Simulation summary

- Kr [#225], under 8 GPa: HSE06+D3 lattice constant a 4.879 Å, density 4.792 g/cm³, mean distance to the nearest neighbour 3.450 Å, shortest distance from Kr to its first shell of neighbours 3.450 Å, longest distance from Kr to its first shell of neighbours 3.450 Å, change in volume -46.76 %; vs observed: Kr (solid, Fm-3m) at ambient pressure: a = 5.69 Å (solid), density = 2.82 g/cm³ (solid state)
- RbFeO6I [#149], under 20 GPa: HSE06 (remark: doubtful: two programs disagree under PBEsol) lattice constant a 4.883 Å, lattice constant c 5.360 Å
- FeCo9Pt2 [#156]: GGA-PBEsol lattice constant a 2.563 Å, lattice constant c 24.31 Å, density 11.73 g/cm³, mean distance to the nearest neighbour 2.449 Å, shortest distance from Fe to its first shell of neighbours 2.506 Å, longest distance from Fe to its first shell of neighbours 2.663 Å
- Ti3SbO2 [#164], under 12 GPa: r²SCAN lattice constant a 3.018 Å, lattice constant c 9.191 Å, density 6.813 g/cm³, mean distance to the nearest neighbour 2.221 Å, shortest distance from O to its first shell of neighbours 2.082 Å, longest distance from O to its first shell of neighbours 2.116 Å
- V5W2Cr [#139], under 6 GPa: r²SCAN lattice constant a 4.237 Å, lattice constant c 11.86 Å, density 10.52 g/cm³, mean distance to the nearest neighbour 2.567 Å, shortest distance from V to its first shell of neighbours 2.551 Å, longest distance from V to its first shell of neighbours 3.086 Å
- VTi2Si3C6 [#156], under 2 GPa: r²SCAN lattice constant a 3.155 Å, lattice constant c 15.79 Å, density 3.694 g/cm³, mean distance to the nearest neighbour 1.916 Å, shortest distance from Si to its first shell of neighbours 1.879 Å, longest distance from Si to its first shell of neighbours 1.916 Å
- MoNi5 [#189], under 20 GPa: r²SCAN lattice constant a 4.266 Å, lattice constant c 3.974 Å, density 10.32 g/cm³, mean distance to the nearest neighbour 2.430 Å, shortest distance from Mo to its first shell of neighbours 2.463 Å, longest distance from Mo to its first shell of neighbours 2.474 Å
- Ti3NbCo2 [#123]: GGA-PBEsol lattice constant a 2.987 Å, lattice constant c 9.451 Å, density 6.977 g/cm³, mean distance to the nearest neighbour 2.594 Å
- YScIn2N4 [#160], biaxial ε∥ = +3%, (0001) plane: r²SCAN lattice constant a 3.429 Å, lattice constant c 63.27 Å, density 6.487 g/cm³, mean distance to the nearest neighbour 2.359 Å, shortest distance from Sc to its first shell of neighbours 2.307 Å, longest distance from Sc to its first shell of neighbours 2.368 Å
- MgIrRuCoC [Pmmm]: r²SCAN lattice constant a 3.755 Å, lattice constant b 4.020 Å, lattice constant c 4.063 Å, density 10.52 g/cm³, mean distance to the nearest neighbour 2.109 Å
- Cr3Ge [Pm-3n], +1% uniaxial strain along [111]: r²SCAN lattice constant a 4.546 Å, density 8.082 g/cm³, mean distance to the nearest neighbour 2.338 Å, shortest distance from Ge to its first shell of neighbours 2.534 Å, longest distance from Ge to its first shell of neighbours 2.548 Å, mean transverse strain -0.269 %; vs observed: unstrained Cr3Ge (A15, Pm-3n): a = 4.631 Å; unstrained Cr3Ge (cubic, Pm-3n): density = 7.28 g/cm³
- Ba6Bi3N2 [I4/mmm]: r²SCAN lattice constant a 5.380 Å, lattice constant c 28.69 Å, density 5.915 g/cm³, mean distance to the nearest neighbour 2.911 Å, shortest distance from Bi to its first shell of neighbours 3.644 Å, longest distance from Bi to its first shell of neighbours 4.278 Å